Relaxed structures from a DFT study of one Ti atom on free-standing monolayer 1H-MoS2 with one S vacancy in the upper face, at 4% biaxial tension

They can include metastable forms and reference structures, such as a clean host or a free molecule. Learned potentials proposed many of the starting structures, and made any amorphous part.

A slab (Mo27S53Ti, net moment 2 μB), relaxed in r2SCAN+rVV10:
81
Lattice="14.8468 8.5718 0 -14.8468 8.5718 0 0 0 17" pbc="T T F"
S 0.002 0.001 6.847
S -1.628 2.96 6.889
S 11.458 8.524 6.892
S -1.735 14.234 6.893
S 1.75 14.254 6.889
S 1.648 2.863 6.972
S 4.938 2.852 7.018
S -9.859 5.707 6.989
S -6.587 5.714 7.01
S -3.3 5.735 6.994
S 3.299 5.709 7.018
S 6.584 5.707 7.021
S 9.858 5.692 6.992
S 0.012 5.753 6.989
S -11.544 8.568 6.972
S -8.254 8.575 7.018
S -4.954 8.576 7.021
S -1.654 8.586 7.009
S 1.654 8.583 7.01
S 4.95 8.566 7.021
S 8.236 8.571 7.009
S -6.613 11.42 7.022
S -3.306 11.419 7.009
S -0.007 11.432 6.988
S 3.316 11.419 6.995
S 6.608 11.419 7.008
S 9.897 11.423 6.987
Mo 13.148 9.533 8.281
Mo -0.016 15.193 8.283
Mo 1.59 0.919 8.45
Mo -6.587 3.803 8.522
Mo -3.286 3.807 8.479
Mo 0.013 3.822 8.475
Mo 3.281 3.791 8.525
Mo 6.586 3.803 8.541
Mo -11.532 6.672 8.475
Mo -8.24 6.664 8.526
Mo -4.941 6.665 8.53
Mo -1.645 6.676 8.517
Mo 1.65 6.677 8.526
Mo 4.942 6.662 8.542
Mo 8.242 6.665 8.528
Mo 11.542 6.664 8.455
Mo -9.923 9.518 8.525
Mo -6.607 9.521 8.542
Mo -3.3 9.53 8.537
Mo 0 9.538 8.522
Mo 3.301 9.532 8.53
Mo 6.602 9.522 8.536
Mo 9.914 9.517 8.502
Mo -4.954 12.378 8.528
Mo -1.648 12.4 8.503
Mo 1.654 12.395 8.48
Mo 4.959 12.381 8.517
S -1.598 2.767 9.93
S 1.597 14.376 9.931
S 1.585 2.787 10.012
S 4.924 2.843 10.05
S -4.918 2.851 10.017
S -9.905 5.72 10.023
S -6.59 5.706 10.045
S -3.281 5.692 10.028
S 0.001 5.707 10.023
S 9.917 5.726 10.02
S -11.642 8.551 10.012
S -1.644 8.577 10.045
S 1.647 8.585 10.045
S 8.272 8.574 10.04
S 11.685 8.557 9.986
S -3.286 11.449 10.041
S 6.606 11.432 10.045
S 0.01 11.46 10.017
S 3.289 11.456 10.028
S -1.594 14.414 9.986
S 3.281 5.7 10.05
S 6.595 5.712 10.056
S -8.271 8.564 10.05
S -4.948 8.568 10.054
S 4.946 8.575 10.054
S -6.603 11.428 10.056
Ti 14.357 8.291 10.153

A slab (Mo27S53Ti, net moment 2 μB), relaxed in r2SCAN+rVV10:
81
Lattice="14.8468 8.5718 0 -14.8468 8.5718 0 0 0 17" pbc="T T F"
S -1.644 2.925 6.924
S 1.642 2.922 6.927
S -11.492 8.525 6.927
S 11.487 8.524 6.925
S -1.713 14.253 6.928
S 1.711 14.254 6.929
S -0.001 17.139 6.854
S -6.585 5.705 7.02
S -3.302 5.719 7.014
S 3.3 5.719 7.015
S 6.583 5.705 7.02
S -0.001 5.754 6.997
S -8.241 8.563 7.014
S -4.95 8.567 7.029
S -1.654 8.582 7.021
S 1.652 8.582 7.021
S 4.948 8.567 7.029
S 8.238 8.563 7.014
S -9.905 11.421 7.006
S -6.611 11.414 7.02
S -3.307 11.419 7.015
S -0.001 11.431 7.007
S 3.306 11.419 7.015
S 6.609 11.414 7.02
S 9.903 11.421 7.005
S -4.987 14.259 6.997
S 4.985 14.26 6.997
Mo 13.189 9.524 8.349
Mo -13.194 9.523 8.355
Mo -0.002 15.231 8.358
Mo -3.283 3.796 8.509
Mo -0.001 3.817 8.474
Mo 3.281 3.796 8.51
Mo -8.241 6.656 8.531
Mo -4.943 6.659 8.544
Mo -1.65 6.672 8.531
Mo 1.648 6.672 8.532
Mo 4.941 6.659 8.544
Mo 8.239 6.656 8.531
Mo -9.915 9.509 8.509
Mo -6.606 9.515 8.543
Mo -3.301 9.527 8.544
Mo -0.001 9.534 8.536
Mo 3.299 9.527 8.544
Mo 6.604 9.515 8.543
Mo 9.913 9.509 8.509
Mo -8.262 12.369 8.536
Mo -4.959 12.372 8.531
Mo -1.651 12.396 8.511
Mo 1.649 12.396 8.51
Mo 4.957 12.372 8.531
Mo 8.26 12.369 8.535
Mo -3.311 15.227 8.475
Mo 3.309 15.227 8.476
S -1.587 2.768 9.98
S 1.585 2.769 9.983
S -3.285 5.691 10.048
S -0.001 5.698 10.029
S 3.282 5.692 10.048
S -11.652 8.554 9.982
S -8.273 8.562 10.048
S 8.271 8.562 10.047
S 11.651 8.554 9.98
S -9.926 11.408 10.035
S -3.293 11.447 10.048
S 3.291 11.447 10.048
S 9.924 11.409 10.034
S -0.001 11.455 10.036
S -4.94 14.287 10.029
S 4.939 14.287 10.029
S -1.611 14.378 9.984
S 1.609 14.377 9.983
Ti -0.012 0.011 10.146
S -6.594 5.702 10.056
S 6.592 5.702 10.056
S -4.95 8.567 10.062
S -1.648 8.575 10.057
S 1.646 8.576 10.057
S 4.948 8.567 10.062
S -6.609 11.422 10.056
S 6.607 11.423 10.056

A slab (Mo27S53Ti, net moment 2 μB), relaxed in r2SCAN+rVV10:
81
Lattice="14.8468 8.5718 0 -14.8468 8.5718 0 0 0 17" pbc="T T F"
S -0.002 0 6.854
S -1.645 2.921 6.932
S 1.64 2.932 6.923
S -11.487 8.529 6.923
S 11.494 8.534 6.932
S -1.718 14.257 6.925
S 1.715 14.255 6.924
S -4.944 2.854 7.008
S 4.943 2.854 7.005
S -9.86 5.692 6.997
S -6.585 5.71 7.022
S -3.302 5.722 7.016
S 3.299 5.725 7.014
S 6.583 5.71 7.021
S 9.859 5.694 6.998
S -0.003 5.758 6.998
S -8.24 8.568 7.015
S -4.95 8.571 7.029
S -1.654 8.586 7.021
S 1.652 8.587 7.021
S 4.948 8.572 7.029
S 8.239 8.569 7.016
S -6.611 11.419 7.021
S -3.309 11.423 7.014
S -0.001 11.435 7.006
S 3.306 11.422 7.015
S 6.609 11.418 7.022
Mo 1.658 0.956 8.346
Mo 0.001 15.23 8.349
Mo -1.649 0.951 8.367
Mo -6.587 3.802 8.537
Mo -3.284 3.8 8.512
Mo -0.003 3.822 8.476
Mo 3.281 3.802 8.508
Mo 6.585 3.803 8.535
Mo -11.538 6.66 8.473
Mo -8.241 6.662 8.532
Mo -4.943 6.664 8.545
Mo -1.651 6.677 8.532
Mo 1.647 6.677 8.531
Mo 4.941 6.664 8.544
Mo 8.239 6.661 8.532
Mo 11.535 6.662 8.476
Mo -9.915 9.514 8.509
Mo -6.606 9.52 8.544
Mo -3.301 9.532 8.544
Mo -0.001 9.539 8.536
Mo 3.299 9.531 8.544
Mo 6.604 9.52 8.545
Mo 9.913 9.514 8.512
Mo -4.959 12.377 8.531
Mo -1.652 12.4 8.508
Mo 1.649 12.4 8.51
Mo 4.957 12.377 8.532
S -4.924 2.842 10.038
S -1.588 2.776 9.987
S 1.586 2.773 9.978
S 4.92 2.842 10.034
S -9.909 5.721 10.029
S -3.284 5.697 10.049
S -0.001 5.703 10.03
S 3.282 5.696 10.047
S 9.906 5.72 10.03
S -11.656 8.558 9.981
S -8.273 8.568 10.048
S 8.27 8.566 10.049
S 11.647 8.558 9.987
S -3.293 11.452 10.047
S -0.002 11.46 10.035
S 3.29 11.452 10.048
S -1.609 14.382 9.978
S 1.607 14.385 9.983
S -6.594 5.708 10.057
S 6.591 5.707 10.057
Ti -14.805 8.553 10.146
S -4.95 8.572 10.062
S -1.648 8.581 10.057
S 1.645 8.58 10.057
S 4.948 8.571 10.062
S -6.609 11.428 10.056
S 6.606 11.427 10.058

A slab (Mo27S53Ti, net moment 2 μB), relaxed in r2SCAN+rVV10:
81
Lattice="14.8468 8.5718 0 -14.8468 8.5718 0 0 0 17" pbc="T T F"
Ti 13.258 7.655 6.441
S -1.66 2.948 7.438
S 1.685 2.94 7.446
S -11.458 8.561 7.446
S 11.411 8.62 7.373
S -1.676 14.145 7.373
S 1.723 14.232 7.438
S -4.975 2.896 7.499
S 4.961 2.865 7.506
S -9.863 5.701 7.501
S -6.593 5.719 7.516
S -3.305 5.738 7.508
S 3.307 5.74 7.508
S 6.577 5.712 7.506
S 9.844 5.684 7.471
S 0.006 5.751 7.501
S -8.223 8.567 7.507
S -4.953 8.559 7.518
S -1.65 8.568 7.513
S 1.656 8.574 7.516
S 4.936 8.576 7.518
S 8.188 8.574 7.492
S -6.612 11.412 7.506
S -3.327 11.377 7.492
S 0.02 11.388 7.499
S 3.316 11.413 7.509
S 6.594 11.431 7.513
S 0.081 0.047 7.609
Mo -1.736 1.026 8.872
Mo 1.77 1.022 8.893
Mo 11.516 6.649 8.94
Mo 0.021 15.128 8.872
Mo -6.605 3.818 9.029
Mo -3.298 3.829 9.009
Mo 0.005 3.834 8.991
Mo 3.306 3.833 9.014
Mo 6.598 3.81 9.025
Mo -11.524 6.66 8.991
Mo -8.236 6.667 9.03
Mo -4.948 6.666 9.039
Mo -1.649 6.674 9.029
Mo 1.655 6.678 9.03
Mo 4.945 6.674 9.036
Mo 8.229 6.663 9.008
Mo -9.874 9.519 9.014
Mo -6.595 9.518 9.035
Mo -3.305 9.509 9.031
Mo 0.004 9.515 9.029
Mo 3.298 9.526 9.039
Mo 6.582 9.527 9.032
Mo 9.843 9.541 8.987
Mo -1.662 12.326 8.987
Mo -4.963 12.368 9.008
Mo 1.667 12.374 9.009
Mo 4.956 12.379 9.029
S 11.577 8.569 10.429
S -1.638 14.314 10.429
S -1.618 2.825 10.49
S 1.637 2.833 10.498
S -4.944 2.853 10.527
S 4.944 2.855 10.534
S -9.899 5.72 10.534
S -3.292 5.709 10.549
S 0.004 5.711 10.534
S 6.6 5.715 10.545
S 9.903 5.718 10.5
S -11.575 8.573 10.499
S 8.241 8.57 10.533
S -6.598 11.43 10.545
S -3.305 11.425 10.533
S -0.001 11.436 10.527
S 3.298 11.438 10.549
S 1.638 14.33 10.49
S -6.598 5.713 10.557
S 3.299 5.718 10.551
S -8.246 8.571 10.551
S -4.949 8.566 10.559
S -1.649 8.57 10.553
S 1.648 8.573 10.557
S 4.944 8.575 10.559
S 6.597 11.431 10.553

A slab (Mo27S53Ti, net moment 2 μB), relaxed in r2SCAN+rVV10:
81
Lattice="14.8468 8.5718 0 -14.8468 8.5718 0 0 0 17" pbc="T T F"
Ti -1.591 0.917 6.261
S 1.674 2.913 7.637
S -11.5 8.561 7.649
S -1.686 14.237 7.638
S 1.681 14.25 7.65
S -4.961 2.863 7.694
S -1.646 2.891 7.678
S -9.886 5.707 7.691
S -6.599 5.716 7.699
S -3.308 5.734 7.697
S 3.31 5.74 7.689
S 6.593 5.713 7.697
S 0.012 5.753 7.688
S 11.519 8.549 7.678
S -8.241 8.564 7.694
S -4.955 8.568 7.701
S -1.652 8.577 7.697
S 1.656 8.59 7.696
S 4.948 8.578 7.701
S 8.226 8.568 7.697
S -9.89 11.43 7.692
S -6.611 11.413 7.697
S -3.316 11.406 7.689
S 0.002 11.421 7.692
S 3.309 11.425 7.694
S 6.597 11.428 7.699
S -4.977 14.255 7.689
S -14.84 8.568 7.784
Mo 1.722 1.008 9.108
Mo -0.012 15.149 9.109
Mo -1.704 0.982 9.184
Mo -6.6 3.809 9.211
Mo -3.312 3.823 9.2
Mo 0.031 3.836 9.185
Mo 3.302 3.827 9.193
Mo 6.595 3.806 9.212
Mo -11.545 6.665 9.193
Mo -8.247 6.663 9.213
Mo -4.952 6.668 9.219
Mo -1.648 6.675 9.211
Mo 1.659 6.688 9.209
Mo 4.95 6.673 9.217
Mo 8.241 6.659 9.211
Mo -9.893 9.516 9.202
Mo -6.605 9.516 9.219
Mo -3.305 9.519 9.217
Mo 0.001 9.528 9.212
Mo 3.302 9.533 9.219
Mo 6.595 9.525 9.219
Mo 9.879 9.527 9.2
Mo -4.963 12.362 9.209
Mo -1.663 12.369 9.194
Mo 1.658 12.381 9.202
Mo 4.953 12.381 9.213
Mo -3.308 15.197 9.185
S 1.64 2.834 10.694
S -4.944 2.854 10.725
S -1.609 2.854 10.706
S 4.936 2.853 10.718
S -9.905 5.718 10.723
S -6.601 5.71 10.735
S -3.297 5.715 10.731
S 0.014 5.725 10.719
S 3.3 5.719 10.728
S 6.596 5.711 10.733
S 11.569 8.537 10.707
S -11.595 8.574 10.694
S -8.259 8.565 10.734
S -4.953 8.568 10.739
S -1.648 8.574 10.733
S 1.651 8.584 10.735
S 4.949 8.576 10.739
S 8.248 8.568 10.731
S -6.609 11.42 10.735
S -3.303 11.425 10.728
S -0.003 11.441 10.719
S 3.299 11.44 10.734
S 6.6 11.432 10.735
S -4.952 14.268 10.719
S -1.635 14.305 10.695
S 1.624 14.326 10.694

A slab (Mo27S53Ti, net moment 2 μB), relaxed in r2SCAN+rVV10:
81
Lattice="14.8468 8.5718 0 -14.8468 8.5718 0 0 0 17" pbc="T T F"
Ti -0.001 1.836 6.442
S -1.761 2.951 7.373
S 1.759 2.952 7.373
S -11.465 8.536 7.438
S 11.463 8.536 7.438
S -1.705 14.216 7.446
S 1.703 14.216 7.446
S -6.604 5.718 7.512
S 6.601 5.718 7.512
S -3.332 5.766 7.491
S -0.001 5.777 7.471
S 3.33 5.766 7.491
S -8.227 8.566 7.508
S -4.96 8.582 7.517
S -1.659 8.593 7.505
S 1.657 8.593 7.505
S 4.958 8.582 7.517
S 8.225 8.566 7.508
S -9.852 11.433 7.498
S -6.598 11.423 7.515
S -3.318 11.411 7.507
S -0.001 11.416 7.505
S 3.316 11.411 7.507
S 6.596 11.423 7.515
S 9.85 11.433 7.498
S -4.979 14.264 7.5
S 4.977 14.264 7.5
S -0.001 17.051 7.608
Mo -0.001 3.847 8.939
Mo -13.092 9.563 8.872
Mo 13.09 9.562 8.872
Mo -0.001 15.1 8.893
Mo -3.343 3.849 8.986
Mo 3.341 3.849 8.986
Mo -8.243 6.663 9.028
Mo -4.961 6.681 9.03
Mo -1.656 6.686 9.007
Mo 1.654 6.686 9.007
Mo 4.958 6.681 9.03
Mo 8.241 6.663 9.028
Mo -9.883 9.514 9.008
Mo -6.601 9.525 9.038
Mo -3.308 9.525 9.034
Mo -0.001 9.526 9.024
Mo 3.306 9.525 9.034
Mo 6.599 9.525 9.038
Mo 9.881 9.514 9.008
Mo -8.239 12.384 9.028
Mo -4.956 12.372 9.029
Mo -1.668 12.365 9.013
Mo 1.666 12.365 9.013
Mo 4.954 12.372 9.029
Mo 8.237 12.384 9.028
Mo -3.319 15.223 8.99
Mo 3.317 15.223 8.99
S -1.633 2.834 10.429
S 1.631 2.835 10.429
S -4.944 2.856 10.527
S 4.942 2.856 10.527
S -3.302 5.722 10.532
S -0.001 5.71 10.499
S 3.3 5.722 10.532
S -11.592 8.561 10.489
S -8.258 8.569 10.548
S -1.65 8.571 10.543
S 1.648 8.572 10.543
S 8.255 8.569 10.548
S 11.59 8.561 10.489
S -0.001 11.435 10.533
S -4.945 14.285 10.533
S -1.636 14.31 10.498
S 1.634 14.311 10.498
S 4.943 14.285 10.533
S -6.602 5.715 10.552
S 6.6 5.715 10.552
S -4.955 8.575 10.558
S 4.953 8.575 10.558
S -6.602 11.43 10.556
S -3.303 11.429 10.551
S 3.301 11.429 10.55
S 6.599 11.43 10.556

A slab (Mo27S53Ti, net moment 2 μB), relaxed in r2SCAN+rVV10:
81
Lattice="14.8468 8.5718 0 -14.8468 8.5718 0 0 0 17" pbc="T T F"
S 2.222 13.807 6.643
S -11.746 8.412 6.907
S 1.598 3 7.035
S -9.628 5.569 7
S 4.893 2.844 7.06
S -1.755 3.027 7.103
S -6.533 5.695 7.129
S 3.272 5.728 7.128
S 6.561 5.694 7.113
S 9.878 5.731 7.122
S -3.32 5.779 7.141
S -0.038 5.763 7.144
S -8.257 8.549 7.053
S 1.64 8.545 7.14
S 4.959 8.509 7.149
S -4.958 8.59 7.107
S -1.671 8.588 7.128
S 11.377 8.605 7.104
S 3.43 11.229 7.081
S 6.667 11.346 7.137
S -6.616 11.437 7.085
S -0.027 11.393 7.074
S -3.293 11.472 7.125
S -0.221 0.364 7.152
S -4.968 2.87 7.176
S 8.204 8.549 7.156
S -1.351 14.501 7.401
Mo 0.989 15.583 7.519
Mo 3.526 15.043 8.383
Mo 1.577 1.119 8.48
Mo -9.971 9.471 8.51
Mo 1.741 12.244 8.47
Mo 3.258 3.808 8.61
Mo -0.052 3.855 8.639
Mo -8.198 6.643 8.6
Mo 8.199 6.636 8.65
Mo -6.631 9.53 8.592
Mo -3.324 9.55 8.635
Mo -0.014 9.529 8.637
Mo 12.909 9.682 8.593
Mo -8.293 12.348 8.596
Mo 5.027 12.307 8.61
Mo -4.972 12.395 8.621
Mo -3.35 3.905 8.677
Mo 4.93 6.626 8.66
Mo -4.95 6.707 8.656
Mo -1.678 6.712 8.667
Mo 1.625 6.667 8.663
Mo 11.463 6.723 8.682
Mo 3.319 9.446 8.664
Mo 6.587 9.473 8.684
Mo 9.823 9.518 8.692
Mo -1.646 12.383 8.664
Mo 8.251 12.373 8.676
Ti -0.642 15.993 9.331
S 1.535 14.417 9.573
S -11.65 8.451 9.911
S 1.594 2.841 10.129
S -8.328 8.583 10.072
S -4.995 8.622 10.148
S -9.952 11.333 10.077
S -6.641 11.417 10.116
S -3.327 11.437 10.147
S 3.312 11.408 10.106
S 0.052 11.47 10.106
S 4.996 14.235 10.1
S -4.976 2.88 10.203
S -1.708 2.917 10.178
S 6.561 5.64 10.158
S -6.594 5.738 10.17
S -0.031 5.736 10.178
S 3.272 5.676 10.167
S 9.831 5.706 10.164
S -3.324 5.79 10.204
S 4.939 8.51 10.202
S 8.203 8.518 10.206
S -1.674 8.621 10.169
S 1.622 8.564 10.178
S 11.51 8.583 10.226
S 6.608 11.392 10.186
S -1.863 14.228 10.357

A slab (Mo27S53Ti, net moment 2 μB), relaxed in r2SCAN+rVV10:
81
Lattice="14.8468 8.5718 0 -14.8468 8.5718 0 0 0 17" pbc="T T F"
S -1.672 3.027 6.901
S 1.625 3.109 6.855
S -0.016 0.153 6.994
S -6.523 5.649 7.034
S 9.621 5.57 6.956
S 6.484 5.665 7.016
S -3.304 5.765 7.003
S 3.272 5.791 6.993
S -0.027 5.868 6.966
S -11.658 8.489 7.034
S -8.312 8.515 7.033
S -5.013 8.545 7.017
S 8.293 8.518 7.05
S -1.68 8.642 7.005
S 4.978 8.57 7.027
S 1.646 8.652 7.007
S -6.732 11.34 7.015
S 6.707 11.334 7.036
S -9.976 11.375 7.011
S -3.427 11.372 7.023
S 3.376 11.401 7.038
S 9.956 11.362 7.042
S -0.027 11.51 7.022
S 5.2 14.12 6.962
S -1.998 14.163 6.964
S 1.952 14.216 6.967
S 11.626 8.494 7.073
Mo 1.582 1.363 8.414
Mo -1.564 1.271 8.469
Mo 6.488 3.753 8.537
Mo -3.27 3.866 8.526
Mo 3.253 3.878 8.498
Mo -0.021 3.969 8.465
Mo 11.163 6.449 8.527
Mo 8.12 6.583 8.545
Mo -4.934 6.661 8.543
Mo -1.666 6.746 8.515
Mo 4.9 6.674 8.538
Mo 1.624 6.751 8.511
Mo -9.978 9.474 8.536
Mo -6.68 9.463 8.546
Mo -3.376 9.503 8.532
Mo 3.328 9.522 8.542
Mo -0.019 9.595 8.523
Mo -5.12 12.296 8.538
Mo -1.787 12.324 8.534
Mo 1.712 12.374 8.529
Mo 3.677 14.977 8.543
Mo 1.383 15.985 8.49
Mo -8.166 6.59 8.556
Mo 6.652 9.464 8.562
Mo 9.974 9.459 8.563
Mo 5.091 12.294 8.557
Mo 8.328 12.314 8.562
Ti -1.302 15.746 8.564
S 4.843 2.811 10.041
S 1.567 3.032 10.049
S -0.02 5.826 10.026
S 3.244 5.762 10.04
S -11.812 8.534 9.976
S 11.807 8.502 9.976
S -1.671 8.63 10.041
S 1.631 8.631 10.043
S -3.424 11.365 10.045
S 3.352 11.404 10.05
S -0.029 11.5 10.033
S -1.589 3.011 10.061
S 9.633 5.572 10.115
S -6.514 5.661 10.077
S 6.476 5.659 10.066
S -3.275 5.758 10.053
S -8.324 8.523 10.064
S -5.002 8.548 10.066
S 8.297 8.499 10.07
S 4.959 8.557 10.07
S -6.733 11.347 10.067
S 6.703 11.335 10.09
S 9.985 11.375 10.065
S -2.004 14.136 10.121
S 5.184 14.131 10.145
S 1.878 14.248 10.074

A slab (Mo27S53Ti, net moment 2 μB), relaxed in r2SCAN+rVV10:
81
Lattice="14.8468 8.5718 0 -14.8468 8.5718 0 0 0 17" pbc="T T F"
S -2.317 13.882 6.58
S 11.47 8.62 6.981
S -4.971 2.877 7.134
S -1.671 2.901 7.075
S 1.705 2.982 7.096
S 9.642 5.657 7.064
S 8.178 8.573 7.125
S -3.448 11.261 7.103
S 0.033 11.394 7.089
S 0.103 0.145 7.231
S 4.938 2.858 7.217
S -9.819 5.709 7.203
S -6.584 5.707 7.193
S -3.312 5.717 7.162
S -0.011 5.731 7.152
S 6.511 5.7 7.173
S 3.288 5.761 7.169
S -4.998 8.525 7.195
S -1.684 8.545 7.154
S -11.442 8.587 7.218
S -8.252 8.568 7.233
S 1.639 8.576 7.155
S 4.927 8.583 7.164
S -6.683 11.379 7.182
S 6.592 11.437 7.176
S 3.305 11.453 7.179
S 1.65 14.428 7.418
Ti -0.642 15.077 7.493
Mo 11.378 6.64 8.397
Mo -1.698 0.99 8.517
Mo -1.743 12.299 8.457
Mo 1.759 1.127 8.644
Mo 0 3.805 8.641
Mo -0.032 9.525 8.646
Mo 9.871 9.512 8.599
Mo -5.026 12.352 8.639
Mo -3.295 3.8 8.651
Mo 6.563 3.815 8.719
Mo 3.297 3.879 8.699
Mo -8.2 6.648 8.741
Mo -4.943 6.639 8.714
Mo -1.663 6.657 8.678
Mo 1.631 6.685 8.682
Mo 4.913 6.693 8.7
Mo 8.161 6.664 8.655
Mo -6.613 9.504 8.736
Mo -3.345 9.471 8.687
Mo 3.291 9.532 8.682
Mo 6.58 9.526 8.677
Mo 1.65 12.335 8.714
Mo 4.971 12.383 8.716
Mo 8.258 12.368 8.69
Mo -11.363 6.629 8.794
Mo -9.881 9.541 8.762
Mo 0.789 15.909 9.265
S -1.5 14.46 9.621
S 11.569 8.491 10.011
S -1.631 2.773 10.129
S 9.892 5.729 10.09
S -3.307 11.453 10.113
S -0.106 11.466 10.114
S 1.634 2.92 10.207
S 4.927 2.898 10.249
S -6.553 5.674 10.243
S -3.279 5.674 10.206
S -0.017 5.697 10.182
S 6.562 5.736 10.22
S 3.269 5.767 10.226
S -4.952 8.543 10.243
S -1.656 8.565 10.191
S 1.612 8.596 10.186
S 4.933 8.593 10.21
S 8.252 8.571 10.164
S -6.611 11.438 10.223
S 3.291 11.397 10.215
S 6.616 11.406 10.216
S 9.92 11.379 10.164
S -9.769 5.674 10.296
S -11.613 8.588 10.253
S -8.237 8.565 10.272
S 1.912 14.174 10.42

A slab (Mo27S53Ti, net moment 2 μB), relaxed in r2SCAN+rVV10:
81
Lattice="14.8468 8.5718 0 -14.8468 8.5718 0 0 0 17" pbc="T T F"
S -0.007 17.13 6.847
S -1.66 2.947 6.889
S 1.646 2.946 6.89
S -11.478 8.489 6.887
S 11.463 8.489 6.887
S 4.937 2.849 6.985
S -6.592 5.699 7.006
S -3.312 5.713 7.007
S -0.007 5.749 6.989
S 3.298 5.713 7.007
S 6.578 5.699 7.006
S -8.238 8.55 6.992
S 8.224 8.55 6.992
S -4.95 8.562 7.019
S -1.657 8.576 7.019
S 1.644 8.576 7.019
S 4.937 8.562 7.019
S -6.613 11.407 7.008
S -3.3 11.421 7.015
S -0.007 11.429 7.015
S 3.287 11.42 7.015
S 6.599 11.407 7.008
S 9.896 11.421 6.985
S -4.982 14.245 6.987
S 4.968 14.245 6.987
S -1.66 14.273 6.97
S 1.647 14.273 6.97
Mo -1.69 0.98 8.279
Mo 1.675 0.979 8.28
Mo -0.007 15.294 8.448
Mo -3.292 3.787 8.5
Mo -0.007 3.805 8.452
Mo 3.278 3.787 8.5
Mo -8.25 6.646 8.515
Mo 8.236 6.646 8.515
Mo -4.952 6.653 8.534
Mo -1.657 6.661 8.526
Mo 1.644 6.661 8.526
Mo 4.938 6.653 8.534
Mo -9.915 9.502 8.477
Mo -6.611 9.506 8.528
Mo -3.305 9.521 8.539
Mo -0.007 9.526 8.538
Mo 3.292 9.521 8.539
Mo 6.597 9.506 8.528
Mo 9.901 9.502 8.477
Mo -8.267 12.363 8.52
Mo -4.963 12.364 8.523
Mo -1.649 12.394 8.522
Mo 1.635 12.394 8.522
Mo 4.95 12.364 8.523
Mo 8.253 12.363 8.52
Mo -3.309 15.21 8.474
Mo 3.296 15.21 8.474
S -11.659 8.561 9.928
S 11.645 8.561 9.928
S -1.575 2.735 9.983
S 1.56 2.735 9.984
S -6.604 5.695 10.043
S -3.296 5.681 10.038
S -0.007 5.68 10.017
S 3.282 5.681 10.038
S 6.591 5.695 10.043
S -8.284 8.555 10.025
S 8.27 8.555 10.026
S -9.927 11.393 10.015
S -6.617 11.413 10.042
S -3.302 11.44 10.048
S -0.007 11.445 10.047
S 3.288 11.44 10.048
S 6.604 11.413 10.043
S 9.913 11.393 10.014
S -4.948 14.277 10.021
S 4.935 14.278 10.021
S -1.627 14.365 10.01
S 1.614 14.365 10.01
S -4.96 8.561 10.052
S -1.656 8.564 10.054
S 1.642 8.564 10.054
S 4.946 8.561 10.052
Ti -0.009 0.562 10.153

A slab (Mo27S53Ti, net moment 2 μB), relaxed in r2SCAN+rVV10:
81
Lattice="14.8468 8.5718 0 -14.8468 8.5718 0 0 0 17" pbc="T T F"
S -1.949 14.093 6.841
S 11.402 8.495 6.946
S -1.592 2.831 6.992
S 1.724 3.155 7.016
S -6.503 5.623 7.029
S 9.738 5.636 6.996
S -3.257 5.675 7.027
S 6.511 5.691 7.039
S 0.002 5.808 7.047
S 3.276 6.026 6.972
S -8.087 8.423 6.976
S -11.413 8.469 7.049
S -4.932 8.502 7.031
S 8.198 8.536 7.024
S -1.661 8.593 7.026
S 1.618 8.718 7.032
S 4.94 8.672 7.044
S -3.433 11.337 6.996
S -6.709 11.379 7.033
S 6.649 11.4 7.035
S 9.939 11.375 7.026
S -0.044 11.481 7.025
S 3.281 11.499 7.048
S 5.104 14.184 6.987
S -0.24 16.919 6.972
S 4.783 2.778 7.106
S 1.653 14.359 7.053
Mo 13.043 9.399 8.403
Mo -0.395 14.945 8.385
Mo -3.246 3.754 8.531
Mo 0.015 3.89 8.546
Mo 8.161 6.63 8.542
Mo -3.331 9.485 8.543
Mo 9.865 9.46 8.535
Mo -0.041 9.599 8.549
Mo -5.057 12.314 8.531
Mo -1.814 12.314 8.501
Mo 1.61 12.459 8.548
Mo -3.442 15.143 8.479
Mo 2.953 1.795 8.583
Mo 6.512 3.785 8.558
Mo 3.243 4.297 8.569
Mo -8.125 6.562 8.562
Mo -4.896 6.599 8.555
Mo -1.653 6.699 8.551
Mo 4.925 6.784 8.564
Mo 1.637 6.852 8.561
Ti -13.384 8.035 8.594
Mo -9.605 9.269 8.57
Mo -6.576 9.453 8.556
Mo 6.612 9.534 8.561
Mo 3.277 9.622 8.567
Mo 8.313 12.319 8.557
Mo 5.014 12.356 8.561
Mo 3.558 15.083 8.556
S -1.579 2.707 9.988
S 4.792 2.786 10.031
S 9.792 5.655 10.039
S 11.527 8.462 10.011
S -0.075 11.506 10.041
S -1.871 14.185 10.044
S 1.534 14.491 9.983
S 1.709 3.166 10.12
S -6.496 5.62 10.088
S -3.248 5.656 10.067
S 6.533 5.694 10.072
S -0.008 5.799 10.058
S -8.073 8.423 10.148
S -11.392 8.466 10.112
S -4.921 8.51 10.073
S 8.23 8.528 10.071
S -1.666 8.599 10.07
S 1.604 8.723 10.089
S 4.946 8.673 10.087
S -6.686 11.391 10.065
S -3.407 11.372 10.056
S 6.655 11.4 10.087
S 9.962 11.36 10.059
S 3.272 11.517 10.073
S 5.097 14.183 10.131
S 3.274 6.032 10.159
